[BEEF-vdW] rhombohedral Pb3GeS4 (R-3m), on the lattice of Pb3SnS4: calculated VBM–CBM gap = 0.67 eV
[r²SCAN0] rhombohedral Be5STe4 (R3m): calculated minimum direct energy gap = 3.691 eV
[r2SCAN meta-GGA] Ca2MgS3 (P-3m1): Debye temperature ΘD from the average sound velocity = 485.8 K
[BLYP] orthorhombic InZnPtRh (Pmmm): formation energy from the elements = -0.39 eV per atom
[r2SCAN meta-GGA] orthorhombic ZnMg4S2Se3 (Imm2), +1.5% biaxial strain in the (001) plane: low-frequency dielectric constant = 7.1
[rVV10] SnSe (P3m1) (remark: doubtful: it relaxed to a cell whose proportions differ from the given one's by over 8%; without LO-TO splitting): highest optical phonon frequency at Γ = 164 cm-1
[r2SCAN meta-GGA] tetragonal Cs2SiCl5I (I4mm) (remark: without LO-TO splitting): highest optical phonon frequency at Γ = 400 cm-1
[HSE06 hybrid DFT] trigonal AlGa2As3 (P3m1), +1.2% biaxial strain in the (0001) plane (remark: without LO-TO splitting): highest optical phonon frequency at Γ = 380 cm-1